AgPd₂Ca₂ [Immm] by DFT (r2SCAN) => imaginary part of the dielectric constant due to interband transitions at 3 eV 7.2, imaginary part of the dielectric constant due to interband transitions at 5 eV 5.0
In₆Pd₄Y [I4̄2m] by DFT (r2SCAN) => imaginary part of the dielectric constant due to interband transitions at 0.5 eV 37, imaginary part of the dielectric constant due to interband transitions at 0.75 eV 36, imaginary part of the dielectric constant due to interband transitions at 1 eV 41, imaginary part of the dielectric constant due to interband transitions at 1.25 eV 28, imaginary part of the dielectric constant due to interband transitions at 1.5 eV 18, imaginary part of the dielectric constant due to interband transitions at 2 eV 25
AlNiMgLa [Cmc2₁] by DFT (r2SCAN) => imaginary part of the dielectric constant due to interband transitions at 3 eV 14, imaginary part of the dielectric constant due to interband transitions at 5 eV 6.1
Ga₅InSr₅ [P6̄m2] by DFT (r2SCAN) => imaginary part of the dielectric constant due to interband transitions at 0.5 eV 50, imaginary part of the dielectric constant due to interband transitions at 0.75 eV 31, imaginary part of the dielectric constant due to interband transitions at 1 eV 30, imaginary part of the dielectric constant due to interband transitions at 1.25 eV 26, imaginary part of the dielectric constant due to interband transitions at 1.5 eV 22, imaginary part of the dielectric constant due to interband transitions at 2 eV 17
Zn₅TiHf₂ [I4/mmm] by DFT (r2SCAN) => imaginary part of the dielectric constant due to interband transitions at 0.5 eV 58, imaginary part of the dielectric constant due to interband transitions at 0.75 eV 45, imaginary part of the dielectric constant due to interband transitions at 1 eV 34, imaginary part of the dielectric constant due to interband transitions at 1.25 eV 28, imaginary part of the dielectric constant due to interband transitions at 1.5 eV 24, imaginary part of the dielectric constant due to interband transitions at 2 eV 22
RhMgCaGe₂ [I4̄m2] by DFT (r2SCAN) => imaginary part of the dielectric constant due to interband transitions at 3 eV 11, imaginary part of the dielectric constant due to interband transitions at 5 eV 8.0
Ga₂Y [I4₁/amd] by DFT (r2SCAN) => imaginary part of the dielectric constant due to interband transitions at 0.5 eV 25, imaginary part of the dielectric constant due to interband transitions at 0.75 eV 16, imaginary part of the dielectric constant due to interband transitions at 1 eV 14, imaginary part of the dielectric constant due to interband transitions at 1.25 eV 13, imaginary part of the dielectric constant due to interband transitions at 1.5 eV 11, imaginary part of the dielectric constant due to interband transitions at 2 eV 13
NbZr₂Mg [C2/m] by DFT (r2SCAN) => imaginary part of the dielectric constant due to interband transitions at 3 eV 13, imaginary part of the dielectric constant due to interband transitions at 5 eV 9.8
Eu3Ag2 [P4/mbm] by DFT (r2SCAN) => imaginary part of the dielectric constant due to interband transitions at 0.5 eV 60, imaginary part of the dielectric constant due to interband transitions at 0.75 eV 49, imaginary part of the dielectric constant due to interband transitions at 1 eV 31, imaginary part of the dielectric constant due to interband transitions at 1.25 eV 24, imaginary part of the dielectric constant due to interband transitions at 1.5 eV 19, imaginary part of the dielectric constant due to interband transitions at 2 eV 11
Bi₃Se₄ [C2/m] by r2SCAN+rVV10 => imaginary part of the dielectric constant due to interband transitions at 3 eV 19, imaginary part of the dielectric constant due to interband transitions at 5 eV 7.7
Ga₅Pt₂Sr [Immm] by DFT (r2SCAN) => imaginary part of the dielectric constant due to interband transitions at 0.5 eV 29, imaginary part of the dielectric constant due to interband transitions at 0.75 eV 34, imaginary part of the dielectric constant due to interband transitions at 1 eV 35, imaginary part of the dielectric constant due to interband transitions at 1.25 eV 33, imaginary part of the dielectric constant due to interband transitions at 1.5 eV 33, imaginary part of the dielectric constant due to interband transitions at 2 eV 23
Zr4PdPt3 [Pm] by DFT (r2SCAN) => imaginary part of the dielectric constant due to interband transitions at 3 eV 11, imaginary part of the dielectric constant due to interband transitions at 5 eV 11
Ir₃RuO₈ [Immm] by DFT (r2SCAN) => imaginary part of the dielectric constant due to interband transitions at 3 eV 2.9, imaginary part of the dielectric constant due to interband transitions at 5 eV 5.4
Zn₃AuLa₃ [Imm2] by DFT (r2SCAN) => imaginary part of the dielectric constant due to interband transitions at 0.5 eV 89, imaginary part of the dielectric constant due to interband transitions at 0.75 eV 60, imaginary part of the dielectric constant due to interband transitions at 1 eV 50, imaginary part of the dielectric constant due to interband transitions at 1.25 eV 35, imaginary part of the dielectric constant due to interband transitions at 1.5 eV 26, imaginary part of the dielectric constant due to interband transitions at 2 eV 15
PdNi₃Zr₄ [Pmm2] by DFT (r2SCAN) => imaginary part of the dielectric constant due to interband transitions at 0.5 eV 67, imaginary part of the dielectric constant due to interband transitions at 0.75 eV 56, imaginary part of the dielectric constant due to interband transitions at 1 eV 44, imaginary part of the dielectric constant due to interband transitions at 1.25 eV 34, imaginary part of the dielectric constant due to interband transitions at 1.5 eV 25, imaginary part of the dielectric constant due to interband transitions at 2 eV 19
AlPt₂Mg₃ [Fd3̄m] by DFT (r2SCAN) => imaginary part of the dielectric constant due to interband transitions at 0.5 eV 87, imaginary part of the dielectric constant due to interband transitions at 0.75 eV 41, imaginary part of the dielectric constant due to interband transitions at 1 eV 26, imaginary part of the dielectric constant due to interband transitions at 1.25 eV 18, imaginary part of the dielectric constant due to interband transitions at 1.5 eV 22, imaginary part of the dielectric constant due to interband transitions at 2 eV 19